compound; symmetry; system; functional; remark; result
calcio-olivine (Ca2SiO4); -; +2% biaxial strain in the (100) plane; GGA-PBEsol; -; "strain-induced change in total energy 5.434 meV/atom; average in-plane normal stress (+ tensile, − compressive) 3.312 GPa"
Nb2WMoS8; Cm; -1.5% uniaxial strain along [001]; PBE+D3(BJ); -; volume 17.8 A^3/atom
HfTi3N4; Pm-3m; -; DFT-LDA; -; bulk modulus 305 GPa
Nb2CN; Fd-3m; -; r²SCAN; doubtful: it includes the strain energy of another functional's geometry; total energy with respect to the P4/mmm-ordered phase -39.41 meV/atom
Ag2CuSn3; P63/mmc; -; PBE+SOC; -; electronic density of states near the Fermi level (within about 0.4 eV) 0.348 states/eV per atom
Cd2AsI; P3m1; -; GGA-PBE; -; volume 36.0 A^3/atom
PtNiCu2; C2/m; -1.5% biaxial strain in the (010) plane; PET-OMat-S (machine-learned potential); -; volume 12.4 A^3/atom
In2O3; P3121; +1% biaxial strain in the (11-20) plane; r²SCAN; -; strain along the (11-20) plane normal -0.920 %